* monoclinic Rb₃Sb₂Br₉ (#14): r2SCAN+rVV10 centre of gravity of the occupied Br 4p states with respect to the top of the valence band -2.25 eV
* RhPtSb (F-43m): r²SCAN Fermi-level density of states g(EF) in the presence of SOC 0.78 per eV per atom
* orthorhombic Rb₂VO₈P₂ (#19): r2SCAN+U shifted to the HSE06 gap refractive index at 589 nm for light polarized along a 1.58, refractive index n along [010] at λ = 589 nm 1.60, refractive index at 589 nm for light polarized along c 1.66
* BaAu2SnS4 (C2221): r2SCAN+rVV10 B0 38 GPa
* hexagonal Mg₃Sc (#194): r²SCAN Fermi-level DOS projected onto Sc 3d orbitals (per eV per Sc atom) 2.42
* orthorhombic NiZr₃P₂ (#62): r²SCAN minimum Ni–P interatomic distance 2.22 Å, minimum Zr–Ni interatomic distance 2.67 Å, minimum Zr–P interatomic distance 2.69 Å
* tetragonal MoW₂V₅ (#139): r²SCAN average QTAIM charge of V 0.54 e, average QTAIM charge of W -0.88 e, average QTAIM charge of Mo -0.92 e
* orthorhombic Fe₄La₂Ra₂O₁₁ (#65): r2SCAN+U volume 13.3 Å^3/atom
* orthorhombic PaTl₃Se₄ (#65): r2SCAN+rVV10 average Bader volume per Tl atom 31.4 Å³, average Bader volume per Pa atom 20.8 Å³, average Bader volume per Se atom 32.9 Å³
* CaHAt2 (P-1): r2SCAN+rVV10 average QTAIM charge of Ca 1.50 e, average QTAIM charge of H -0.02 e, average QTAIM charge of At -0.74 e
* rhombohedral Y₈As₄P₃S (#166): r²SCAN absorptive part of the interband relative permittivity at 0.5 eV 0.82, absorptive part of the interband relative permittivity at 0.75 eV 0.25, absorptive part of the interband relative permittivity at 1 eV 0.21, absorptive part of the interband relative permittivity at 1.25 eV 0.75, absorptive part of the interband relative permittivity at 1.5 eV 4.3, absorptive part of the interband relative permittivity at 2 eV 8.9
* monoclinic V₂TiNa₃Te₆ (#12): r2SCAN+rVV10 volume 26.2 Å^3/atom
* LiPdCrO4 (Imma): r2SCAN+U mean Cr spin moment together with the spin it induces in its surroundings 3 μ_B
* cubic CmO₂ (#225): r²SCAN Bader partial charge averaged over Cm sites 2.34 e, average QTAIM charge of O -1.17 e
* cubic HfMnBa₂O₆ (#225): r2SCAN+U average Bader volume per Ba atom 20.5 Å³, average Bader volume per Mn atom 6.8 Å³, average Bader volume per Hf atom 9.8 Å³, average Bader volume per O atom 12.2 Å³
* CaMg6ZnO8 (P4/mmm): r²SCAN band gap pressure coefficient 38.1 meV/GPa, calculated band gap volume deformation potential -6.05 eV, bulk modulus B 159 GPa